Compound, System, Method, Result
the gas-phase ligand exchange GeH4 + SiCl4 → GeH3Cl + SiHCl3, -, ωB97X-D3(BJ), Ge–H interatomic distance for the bond that reacts in the first reactant 1.53 Å; Mayer's bond order for the reacting germanium-hydrogen bond in the first-listed reactant 0.96; net charge on the Ge atom in reactant 1 by Hirshfeld partitioning 0.24 e; R_Si–Cl (reacting bond in reactant 2) 2.02 Å; Mayer bond order of the second reactant's reacting silicon–chlorine bond 1.25; q_Hirshfeld(Si) in reactant 2 0.34 e
the transition state in the aqueous cleavage of the Ge-H bond of GeH3-H by F⁻ with NH4⁺, "3 further explicit waters, etchant at 1 mol/L, its parts already together, direct path with no adduct; at this point: Ge-F forms, Ge-H breaks and H transfer", B3LYP-D4/C-PCM, length of the Ge–H bond to the leaving group 1.965 Å; modulus of the imaginary frequency ωi 704 cm^-1; length of the forming Ge–F bond 1.937 Å; angle of the bond being formed to the leaving-group bond 178 °
"RhCl(PF3) + GeH4 → RhH(GeH3)Cl(PF3) (gas phase, oxidative addition)", -, ωB97X-D3(BJ), Ge···H separation in the product after cleavage of this bond 2.65 Å; MBO of the broken Ge–H bond in the product 0.04; interatomic distance R(Rh-Ge) of the newly created bond in the product 2.37 Å; Mayer bond order of the product's new rhodium–germanium bond 0.93; interatomic distance R(Rh-H) of the newly created bond in the product 1.50 Å; Mayer bond order of the product's new rhodium–hydrogen bond 0.92
the transition state of the gas-phase oxidative addition TaHCp2 + GeH4 → TaH2(GeH3)Cp2, "triplet path, step 1 of 2", ωB97X-D3(BJ), germanium–hydrogen distance for the bond that the reaction cleaves 1.59 Å; Mayer bond index of the Ge-H bond that the reaction cleaves 0.68; Ta–Ge distance (bond formed in the reaction) 3.06 Å; Ta-Ge MBO (bond formed on reaction) 0.36; Ta–H distance (bond formed in the reaction) 2.03 Å; Ta-H MBO (bond formed on reaction) 0.27